Relaxed structures from a DFT study of interstitial F at the In core of the 90° Shockley partial in InP (F-43m)

They can include metastable forms and reference structures, such as a clean host or a free molecule. Learned potentials proposed many of the starting structures, and made any amorphous part.

The defect in the dipole's cell (FIn288P288, charge -1), relaxed in r2SCAN:
577
Lattice="20.4103 -20.5032 0.021 22.9027 20.5032 -0.0398 0 0 16.707" pbc="T T T"
P 11.419 -10.675 0.012
P 21.138 -7.261 0.001
P 28.302 -7.267 0.001
In 23.546 -6.399 -0.001
In 30.702 -6.435 0.023
P 30.782 -3.868 0.01
P 37.69 -3.932 0
P 23.697 -3.838 -0.005
In 3.944 -2.966 0.004
In 18.929 -2.986 -0.004
In 1.105 0.431 0.001
P 36.876 2.936 -0.007
P 22.073 2.989 -0.011
In 17.377 3.899 -0.006
In 24.488 3.866 -0.013
P 17.444 6.443 0.004
P 24.598 6.418 -0.005
P 31.884 6.36 0.041
In 19.834 7.283 -0.004
In 27.017 7.269 0.003
In 34.309 7.254 -0.011
P 12.647 9.787 -0.015
P 19.844 9.834 0.004
P 27.048 9.823 0
In 15.041 10.621 0.032
In 22.241 10.698 -0.005
In 29.471 10.674 0.001
P 22.192 13.255 -0.012
In 17.392 14.023 -0.002
In 24.609 14.1 0.008
In 19.637 17.492 -0.03
In 8.89 -6.31 0.122
P 3.523 -0.427 0.062
In 8.175 0.378 0.056
In 31.868 3.785 0.115
P 15.005 13.171 0.088
In 14.545 0.59 0.197
In 33.184 -3.09 0.289
P 33.931 -0.619 0.902
In 12.055 0.601 1.467
P 36.003 -0.63 1.743
P 12.751 -3.716 1.927
In 12.691 -6.303 2.025
P 30.053 -0.499 2.007
In 25.39 0.446 1.991
In 40.846 0.448 2.039
P 11.427 3.046 2.011
In 6.752 3.89 2.027
In 13.789 3.941 2.045
In 9.062 7.276 2.027
In 23.226 17.511 2.049
P 22.836 20.059 2.045
P 17.62 -17.506 2.089
In 20.032 -16.645 2.093
P 19.909 -14.091 2.091
P 27.079 -14.063 2.064
In 15.027 -13.261 2.098
In 22.317 -13.241 2.089
P 15.034 -10.683 2.092
P 22.284 -10.683 2.086
P 29.447 -10.683 2.076
In 31.857 -9.905 2.087
In 10.23 -9.771 2.114
In 17.46 -9.82 2.093
In 24.683 -9.823 2.087
P 31.844 -7.365 2.093
P 17.518 -7.254 2.098
P 24.721 -7.267 2.085
P 10.287 -7.21 2.099
In 19.943 -6.404 2.091
In 27.12 -6.424 2.085
P 27.228 -3.865 2.076
P 5.168 -3.771 2.101
P 20.102 -3.843 2.095
In 7.671 -3.06 2.124
In 36.513 -3.144 2.103
In 22.524 -2.968 2.079
In 29.623 -3.04 2.094
In 15.27 -2.931 2.057
P 15.91 -0.444 2.117
P 22.95 -0.428 2.057
In 4.8 0.419 2.13
In 18.279 0.423 2.106
P 4.388 2.971 2.068
P 18.509 2.982 2.082
P 25.711 2.992 2.062
In 35.545 3.725 2.081
In 28.165 3.828 2.073
In 20.9 3.855 2.082
P 35.506 6.319 2.069
P 21.008 6.412 2.086
P 28.245 6.391 2.083
P 13.842 6.476 2.08
In 16.246 7.261 2.092
In 23.408 7.287 2.085
In 30.678 7.252 2.133
P 16.246 9.807 2.115
P 23.445 9.845 2.083
P 30.707 9.826 2.102
In 18.637 10.661 2.094
In 25.853 10.734 2.084
P 18.586 13.214 2.095
P 25.876 13.286 2.076
In 20.975 14.084 2.077
In 28.375 14.181 2.1
P 20.835 16.642 2.058
In 34.225 -6.545 2.223
F 7.743 -5.448 2.178
P 7.224 -0.441 2.251
P 33.035 2.883 2.252
P 34.164 -4.005 2.41
In 32.354 0.417 2.652
P 12.329 -0.407 3.856
In 28.832 0.429 4.039
In 37.084 0.427 3.993
In 8.95 -6.183 4.075
In 11.651 -2.871 4.098
P 26.448 -0.44 4.13
P 39.56 -0.438 4.056
P 14.927 2.975 4.119
P 7.872 3.099 4.136
In 39.287 3.841 4.13
In 10.261 3.933 4.11
P 10.254 6.478 4.117
In 24.595 14.088 4.135
P 24.425 16.647 4.147
In 19.637 17.525 4.133
P 21.222 -17.515 4.18
In 23.627 -16.663 4.178
P 16.274 -14.103 4.179
P 23.503 -14.107 4.177
In 25.899 -13.255 4.17
In 18.695 -13.244 4.178
P 11.422 -10.685 4.203
P 18.675 -10.685 4.176
P 25.852 -10.701 4.173
In 28.249 -9.876 4.168
In 13.83 -9.761 4.172
In 21.088 -9.83 4.175
P 21.141 -7.271 4.174
P 28.248 -7.333 4.174
P 13.869 -7.179 4.157
In 30.66 -6.597 4.187
In 16.313 -6.364 4.186
In 23.544 -6.403 4.171
P 30.641 -4.072 4.166
P 37.701 -3.906 4.205
P 16.434 -3.8 4.188
P 23.689 -3.847 4.166
P 9.108 -3.573 4.24
In 3.922 -2.977 4.183
In 18.897 -2.966 4.176
In 26.092 -2.986 4.161
P 3.529 -0.433 4.176
P 19.366 -0.435 4.234
In 1.13 0.437 4.15
In 14.72 0.402 4.193
In 21.793 0.435 4.176
P 29.358 2.947 4.184
P 22.087 2.985 4.165
P 36.848 2.97 4.15
In 17.313 3.831 4.162
In 24.503 3.854 4.155
P 17.41 6.39 4.18
P 24.611 6.413 4.165
P 31.88 6.351 4.245
In 34.311 7.239 4.168
In 12.651 7.283 4.168
In 19.805 7.25 4.172
In 27.029 7.276 4.167
P 12.64 9.824 4.174
P 19.83 9.806 4.177
P 27.065 9.835 4.165
In 15.05 10.61 4.211
In 22.226 10.681 4.169
In 29.49 10.703 4.2
P 22.181 13.238 4.163
P 29.474 13.251 4.236
In 17.394 14.041 4.189
In 31.851 3.776 4.333
P 15.026 13.15 4.265
In 8.338 0.569 4.35
In 32.927 -3.128 4.489
P 32.254 -0.638 5.128
In 10.821 0.584 5.636
P 30.176 -0.634 5.95
P 36.12 -0.504 6.138
In 40.816 0.433 6.147
P 10.201 -7.159 6.226
In 29.584 -3.127 6.239
In 25.362 0.461 6.247
P 11.428 3.032 6.172
In 20.89 3.84 6.249
In 13.816 3.851 6.22
In 28.131 3.857 6.246
P 13.834 6.411 6.237
In 9.064 7.272 6.218
In 20.975 14.093 6.246
P 20.826 16.652 6.228
In 23.216 17.52 6.227
P 22.843 20.073 6.193
P 17.597 -17.517 6.262
In 20.017 -16.66 6.266
P 19.899 -14.102 6.269
P 27.08 -14.068 6.272
In 22.309 -13.252 6.266
In 15.071 -13.218 6.269
P 15.052 -10.653 6.256
P 22.276 -10.692 6.266
P 29.448 -10.682 6.259
In 31.852 -9.883 6.288
In 17.477 -9.812 6.263
In 24.674 -9.831 6.258
In 10.216 -9.734 6.279
P 17.535 -7.254 6.258
P 24.707 -7.276 6.262
P 31.844 -7.341 6.299
In 27.108 -6.452 6.264
In 19.955 -6.403 6.262
In 12.639 -6.305 6.257
P 27.192 -3.898 6.261
P 5.205 -3.847 6.253
P 20.109 -3.847 6.253
P 12.754 -3.718 6.271
In 36.505 -3.051 6.277
In 22.53 -2.976 6.257
In 7.621 -2.906 6.263
In 15.25 -2.917 6.302
P 6.984 -0.422 6.314
P 22.958 -0.438 6.262
In 4.617 0.428 6.298
In 18.122 0.429 6.308
P 4.378 2.988 6.257
P 18.486 2.976 6.255
P 25.692 3.003 6.254
In 35.638 3.845 6.281
In 6.756 3.881 6.252
P 21 6.4 6.259
P 28.235 6.414 6.264
P 35.558 6.402 6.257
In 16.228 7.241 6.27
In 23.403 7.269 6.252
In 30.67 7.262 6.315
P 16.241 9.792 6.297
P 23.432 9.827 6.257
P 30.712 9.825 6.284
In 18.635 10.646 6.265
In 25.846 10.686 6.253
P 18.593 13.198 6.266
P 25.781 13.244 6.252
In 28.198 14.095 6.27
In 34.235 -6.534 6.367
P 15.665 -0.378 6.416
P 33.218 2.938 6.433
P 34.189 -3.99 6.486
In 33.843 0.464 6.823
P 10.57 -0.434 8.021
In 11.266 -2.906 8.249
In 29.131 0.436 8.194
In 37.358 0.403 8.171
In 25.892 -13.204 8.343
P 25.871 -10.653 8.348
In 28.275 -9.823 8.345
P 13.889 -7.226 8.319
In 8.963 -6.373 8.344
In 16.329 -6.396 8.347
P 16.492 -3.842 8.346
P 23.698 -3.838 8.348
In 3.97 -2.983 8.347
In 26.103 -2.96 8.343
P 19.369 -0.452 8.345
P 39.741 -0.455 8.28
P 26.646 -0.433 8.261
In 21.77 0.441 8.329
P 36.877 2.935 8.348
P 7.931 2.984 8.322
P 22.075 2.99 8.343
P 29.394 2.976 8.313
P 15.001 3.104 8.332
In 10.291 3.891 8.27
In 17.376 3.898 8.347
In 24.49 3.868 8.341
In 39.291 3.855 8.324
P 10.252 6.44 8.299
P 24.602 6.422 8.348
In 12.654 7.244 8.325
In 19.832 7.281 8.349
In 34.308 7.26 8.347
P 12.647 9.787 8.339
P 27.055 9.83 8.35
In 22.237 10.694 8.345
P 22.174 13.251 8.343
In 17.39 14.022 8.349
In 24.579 14.106 8.338
P 24.453 16.663 8.314
In 19.635 17.492 8.324
P 21.214 -17.522 8.356
In 23.613 -16.658 8.361
P 16.279 -14.09 8.361
P 23.507 -14.097 8.356
In 18.699 -13.236 8.36
P 11.414 -10.663 8.371
P 18.674 -10.675 8.357
In 13.839 -9.793 8.351
In 21.089 -9.823 8.354
P 21.14 -7.262 8.356
P 28.303 -7.267 8.354
In 23.547 -6.399 8.353
In 30.702 -6.435 8.376
P 30.781 -3.868 8.363
P 37.688 -3.933 8.354
P 8.85 -3.815 8.364
In 18.933 -2.987 8.35
P 3.527 -0.443 8.418
In 1.105 0.425 8.354
In 8.18 0.406 8.384
P 17.442 6.442 8.357
P 31.888 6.354 8.399
In 27.023 7.271 8.354
P 19.841 9.832 8.358
In 15.041 10.621 8.385
In 29.477 10.689 8.363
P 15.004 13.171 8.441
P 29.444 13.249 8.356
In 14.544 0.59 8.546
In 31.87 3.78 8.47
In 33.183 -3.09 8.641
P 33.93 -0.62 9.255
In 12.051 0.591 9.81
P 36.001 -0.631 10.097
P 12.754 -3.718 10.274
In 25.391 0.448 10.345
P 17.622 -17.506 10.442
In 20.034 -16.648 10.447
P 19.911 -14.094 10.445
P 27.079 -14.059 10.418
In 22.317 -13.24 10.443
P 15.035 -10.684 10.445
P 22.285 -10.683 10.44
P 29.446 -10.681 10.429
In 31.857 -9.905 10.441
In 17.461 -9.822 10.447
In 24.684 -9.823 10.441
P 31.844 -7.365 10.446
P 17.517 -7.256 10.45
P 24.723 -7.267 10.439
In 19.942 -6.404 10.444
In 27.121 -6.424 10.438
In 12.669 -6.299 10.379
P 27.229 -3.865 10.429
P 20.106 -3.844 10.449
In 22.527 -2.967 10.432
In 29.624 -3.041 10.448
In 15.277 -2.93 10.408
P 30.053 -0.5 10.361
P 22.952 -0.427 10.411
In 40.845 0.448 10.393
P 4.388 2.976 10.422
P 11.424 3.038 10.361
P 18.509 2.981 10.435
P 25.712 2.994 10.416
In 35.546 3.726 10.434
In 28.166 3.829 10.427
In 6.751 3.896 10.382
In 13.786 3.937 10.398
In 20.9 3.854 10.436
P 35.507 6.321 10.423
P 21.007 6.411 10.439
P 28.246 6.395 10.437
P 13.84 6.473 10.434
In 9.062 7.278 10.38
In 16.244 7.259 10.446
In 23.408 7.284 10.438
P 23.438 9.842 10.437
In 18.635 10.66 10.448
In 25.851 10.705 10.437
P 18.579 13.213 10.449
P 25.811 13.265 10.429
In 20.964 14.086 10.432
In 28.234 14.13 10.438
P 20.835 16.643 10.411
In 23.226 17.511 10.402
P 22.835 20.058 10.399
In 15.029 -13.261 10.451
In 10.22 -9.754 10.468
P 10.228 -7.171 10.452
P 5.219 -3.813 10.457
In 36.51 -3.144 10.456
In 7.649 -2.919 10.482
P 15.907 -0.442 10.469
In 4.78 0.426 10.482
In 18.279 0.423 10.459
In 30.68 7.246 10.488
P 16.244 9.805 10.469
P 30.709 9.824 10.454
In 34.225 -6.545 10.576
P 7.234 -0.377 10.603
P 33.037 2.88 10.606
P 34.163 -4.006 10.763
In 32.355 0.414 11.007
P 12.316 -0.415 12.205
In 37.083 0.427 12.346
In 11.642 -2.884 12.433
P 39.559 -0.438 12.409
In 28.833 0.43 12.393
P 21.225 -17.519 12.534
In 23.627 -16.66 12.534
P 16.275 -14.103 12.532
P 23.503 -14.105 12.531
In 25.9 -13.254 12.526
In 18.696 -13.245 12.531
P 18.676 -10.686 12.529
P 25.852 -10.7 12.527
In 28.249 -9.876 12.522
In 13.831 -9.761 12.523
In 21.089 -9.831 12.529
P 21.143 -7.272 12.526
P 28.248 -7.333 12.528
P 13.859 -7.179 12.504
In 30.661 -6.597 12.541
In 16.308 -6.365 12.534
In 23.546 -6.403 12.524
P 30.641 -4.073 12.521
P 16.44 -3.801 12.537
P 23.69 -3.846 12.52
P 9.068 -3.632 12.53
In 3.941 -2.993 12.542
In 18.903 -2.965 12.528
In 26.093 -2.985 12.515
P 3.533 -0.448 12.526
P 26.449 -0.439 12.483
In 1.132 0.432 12.504
In 14.713 0.396 12.545
In 21.794 0.437 12.53
P 29.359 2.948 12.538
P 14.923 2.971 12.472
P 22.09 2.988 12.518
P 36.849 2.969 12.502
P 7.873 3.112 12.492
In 17.311 3.828 12.515
In 39.288 3.841 12.483
In 10.265 3.939 12.459
In 24.506 3.86 12.508
P 17.409 6.388 12.533
P 24.619 6.422 12.519
P 10.254 6.483 12.47
In 19.803 7.249 12.526
In 34.311 7.246 12.518
In 12.652 7.285 12.521
In 27.039 7.288 12.522
P 12.64 9.826 12.528
P 19.828 9.805 12.531
P 27.082 9.854 12.521
In 22.225 10.678 12.527
In 29.508 10.74 12.534
P 22.169 13.235 12.517
P 29.514 13.319 12.513
In 17.393 14.041 12.545
In 24.572 14.095 12.514
P 24.434 16.651 12.495
In 19.634 17.525 12.486
P 11.419 -10.673 12.551
In 9.046 -6.243 12.565
P 37.699 -3.906 12.558
P 19.367 -0.434 12.587
P 31.883 6.349 12.597
In 15.049 10.61 12.565
P 15.025 13.15 12.619
In 8.356 0.593 12.73
In 31.853 3.774 12.686
In 32.927 -3.128 12.843
P 32.255 -0.639 13.483
In 10.84 0.594 14.003
P 30.176 -0.633 14.303
P 36.12 -0.503 14.491
In 40.817 0.433 14.5
P 11.429 3.044 14.524
P 22.843 20.073 14.546
P 17.597 -17.517 14.615
In 20.017 -16.66 14.619
P 19.899 -14.102 14.622
P 27.08 -14.069 14.627
In 22.309 -13.252 14.621
In 15.071 -13.218 14.621
P 15.052 -10.653 14.608
P 22.275 -10.692 14.62
P 29.448 -10.683 14.614
In 31.852 -9.883 14.642
In 17.477 -9.812 14.615
In 24.674 -9.831 14.612
In 10.219 -9.733 14.636
P 17.536 -7.253 14.604
P 24.707 -7.276 14.616
In 27.108 -6.452 14.618
In 19.956 -6.403 14.612
In 12.646 -6.305 14.615
P 27.192 -3.898 14.615
P 5.201 -3.841 14.619
P 20.109 -3.847 14.608
P 12.758 -3.716 14.606
In 29.584 -3.127 14.593
In 36.505 -3.051 14.631
In 22.53 -2.976 14.61
In 7.615 -2.903 14.582
In 15.254 -2.915 14.646
P 22.958 -0.438 14.615
In 4.619 0.427 14.648
In 25.362 0.462 14.6
P 4.378 2.987 14.609
P 18.486 2.976 14.608
P 25.692 3.005 14.608
In 20.89 3.84 14.602
In 35.638 3.845 14.632
In 6.756 3.88 14.615
In 13.82 3.855 14.575
In 28.131 3.86 14.599
P 13.835 6.413 14.591
P 21.002 6.401 14.612
P 28.235 6.417 14.619
P 35.558 6.402 14.605
In 16.23 7.243 14.624
In 9.064 7.272 14.573
In 23.405 7.271 14.606
P 23.435 9.829 14.611
P 30.711 9.834 14.622
In 18.635 10.646 14.621
In 25.849 10.689 14.611
P 18.594 13.198 14.622
P 25.792 13.247 14.599
In 20.976 14.093 14.608
In 28.211 14.103 14.588
P 20.825 16.652 14.577
In 23.215 17.521 14.58
P 31.843 -7.341 14.654
P 10.209 -7.158 14.675
In 34.235 -6.534 14.723
P 6.989 -0.418 14.662
In 18.12 0.43 14.66
In 30.669 7.269 14.659
P 16.242 9.793 14.651
P 34.189 -3.99 14.84
P 15.662 -0.376 14.768
P 33.219 2.939 14.787
In 33.844 0.465 15.177
P 10.582 -0.415 16.381
In 29.13 0.436 16.546
In 37.358 0.404 16.524
P 8.893 -3.761 16.638
In 11.296 -2.883 16.588
P 39.742 -0.454 16.633
P 26.646 -0.433 16.614
In 10.285 3.886 16.626
P 21.212 -17.517 16.71
In 23.614 -16.661 16.716
P 16.277 -14.089 16.714
P 23.508 -14.099 16.709
In 18.698 -13.235 16.713
In 25.892 -13.204 16.699
P 18.673 -10.674 16.71
P 25.871 -10.653 16.702
In 13.839 -9.793 16.704
In 21.088 -9.822 16.708
In 28.275 -9.823 16.699
P 13.905 -7.225 16.669
In 16.338 -6.394 16.697
P 16.487 -3.839 16.698
In 26.102 -2.96 16.696
P 19.367 -0.452 16.697
In 21.768 0.441 16.682
P 7.929 2.967 16.678
P 29.393 2.976 16.665
P 15.003 3.105 16.686
In 39.29 3.855 16.678
P 10.251 6.437 16.654
In 12.653 7.242 16.678
P 29.417 13.215 16.657
P 24.44 16.659 16.662
